DFT results

At the LDA (VWN) level, BaPd2Bi2 intermetallic in P4/mmm shows a density of states within about 0.2 eV of the Fermi level of 0.528 states/eV per atom.

At the revPBE level, C15 TaV2 in Fd-3m (+3.6% biaxial strain in the (001) plane) shows a density of states within about 0.2 eV of the Fermi level of 1.231 states/eV per atom, an energy relative to the unstrained cell of 22.55 meV/atom and a mean in-plane stress, positive in tension of 7.056 GPa.